DFT results

Calculations on TiVCo2 (P4/mmm) with r²SCAN yield an unscreened Drude plasma energy of 3.77 eV, a lowest plasmon frequency of 15.95 eV, a solar energy absorption of an opaque layer of 47 %, a daylight transmittance of a 10 nm film of 16 %, a spectral width of the hyperbolic regime of 0.00 eV and an average interband ε₂ between 800 and 2500 nm of 20.
With r²SCAN, we obtain for La2RuInC (P4/mmm) an unscreened Drude plasma energy of 3.95 eV, a minimum Drude plasma frequency over polarization directions of 3.72 eV, a lowest plasmon frequency of 12.10 eV, a −ε′/ε″ (633 nm) of 0.30, a solar energy absorption of an opaque layer of 42 % and a daylight transmittance of a 10 nm film of 29 %.
Calculations on BaNi2Ge2 (Cmcm) with r²SCAN yield an unscreened Drude plasma energy of 2.96 eV, a minimum Drude plasma frequency over polarization directions of 2.69 eV, a lowest plasmon frequency of 12.18 eV, a −ε′/ε″ (633 nm) of 0.18, a solar energy absorption of an opaque layer of 50 % and a daylight transmittance of a 10 nm film of 38 %.
Calculations on Y3Ga3Ge2 (Cmcm) with r²SCAN yield an unscreened Drude plasma energy of 3.00 eV, a minimum Drude plasma frequency over polarization directions of 2.92 eV, a lowest plasmon frequency of 14.63 eV, a solar energy absorption of an opaque layer of 46 %, a daylight transmittance of a 10 nm film of 23 % and a spectral width of the hyperbolic regime of 0.00 eV.
Calculations on ReAl6 (Cmcm) with r²SCAN yield an unscreened Drude plasma energy of 3.21 eV, a minimum Drude plasma frequency over polarization directions of 2.44 eV, a lowest plasmon frequency of 18.42 eV, a solar energy absorption of an opaque layer of 45 %, a daylight transmittance of a 10 nm film of 16 % and a spectral width of the hyperbolic regime of 0.00 eV.
With r²SCAN, we obtain for Ba2Zn3Ga5 (Ibam) an unscreened Drude plasma energy of 4.15 eV, a minimum Drude plasma frequency over polarization directions of 3.77 eV, a lowest plasmon frequency of 11.38 eV, a −ε′/ε″ (633 nm) of 0.10, a solar energy absorption of an opaque layer of 38 % and a daylight transmittance of a 10 nm film of 24 %.
With r²SCAN, we obtain for ordered Au3Ga0.5Al0.5 (I4/mmm) an unscreened Drude plasma energy of 7.59 eV, a minimum Drude plasma frequency over polarization directions of 6.80 eV, a −ε′/ε″ (633 nm) of 1.2, a solar energy absorption of an opaque layer of 25 %, a daylight transmittance of a 10 nm film of 36 % and a spectral width of the hyperbolic regime of 0.00 eV.
With r²SCAN, we obtain for Ca2Pt4Ga3Bi (P-4m2) an unscreened Drude plasma energy of 3.81 eV, a minimum Drude plasma frequency over polarization directions of 3.19 eV, a lowest plasmon frequency of 12.82 eV, a −ε′/ε″ (633 nm) of 0.56, a solar energy absorption of an opaque layer of 36 % and a daylight transmittance of a 10 nm film of 30 %.
With r²SCAN, we obtain for NiRh2B2 (C2/c) an unscreened Drude plasma energy of 3.76 eV, a minimum Drude plasma frequency over polarization directions of 3.20 eV, a lowest plasmon frequency of 22.26 eV, a solar energy absorption of an opaque layer of 43 %, a daylight transmittance of a 10 nm film of 22 % and a spectral width of the hyperbolic regime of 0.00 eV.
Calculations on Y4Rh7As6 (Im-3m) with r²SCAN yield an unscreened Drude plasma energy of 2.80 eV, a lowest plasmon frequency of 17.12 eV, a solar energy absorption of an opaque layer of 47 %, a daylight transmittance of a 10 nm film of 24 % and an average interband ε₂ between 800 and 2500 nm of 32.
Calculations on ZrCoNi4 (F-43m) with r²SCAN yield an unscreened Drude plasma energy of 3.37 eV, a lowest plasmon frequency of 9.66 eV, a −ε′/ε″ (633 nm) of 0.53, a solar energy absorption of an opaque layer of 36 %, a daylight transmittance of a 10 nm film of 24 % and an average interband ε₂ between 800 and 2500 nm of 62.
Calculations on SrCa8Pd6 (R-3) with r²SCAN yield an unscreened Drude plasma energy of 2.92 eV, a minimum Drude plasma frequency over polarization directions of 2.78 eV, a lowest plasmon frequency of 9.29 eV, a −ε′/ε″ (633 nm) of 0.74, a solar energy absorption of an opaque layer of 39 % and a daylight transmittance of a 10 nm film of 46 %.